Calculated properties

LDA gives Ge substituting for As in K₂Be₂AsP (P6̄m2) (1 in 4) (remark: doubtful: the moment doesn't fit the electron count, so bands are partly filled on this k-mesh) a net μ_spin per cell of 0.556 μB and a largest on-site spin moment of 0.175 μB. PBEsol predicts that Zn substituting for B in gamma-LiBO₂ (25% Zn) has a net μ_spin per cell of 1 μB and a largest on-site spin moment of 0.140 μB. HSE06 predicts that Sb substituting for S in ZnCr₂S₄ (I4₁/amd) (1 in 16) has a net μ_spin per cell of 23 μB and a largest on-site spin moment of 2.872 μB. PBE+D3 gives Ge substituting for As in zinc-blende InAs (F4̄3m) (25% Ge) (remark: doubtful) a net μ_spin per cell of 0.342 μB and a largest on-site spin moment of 0.123 μB. PBE+D3(BJ) predicts that a neutral W vacancy (site 1 of 4) in W4SSe7 (P3m1) (36-atom cell) (remark: doubtful) has a net μ_spin per cell of 0.374 μB and a largest on-site spin moment of 0.045 μB. r2SCAN predicts that a neutral As vacancy (site 2 of 2) in Ga4PAs3 (Pmm2) (32-atom cell) (remark: doubtful: the moment doesn't fit the electron count, so bands are partly filled on this k-mesh) has a net μ_spin per cell of 0.549 μB and a largest on-site spin moment of 0.057 μB. PBEsol gives N substituting for O (site 2 of 4) in orthorhombic LaTaO₄ (1 in 16) a net μ_spin per cell of 1 μB. r2SCAN gives a neutral Cs vacancy in CsK₃IBr₃ (Pm3̄m) (32-atom cell) a net μ_spin per cell of 0.999 μB and a largest on-site spin moment of 0.099 μB.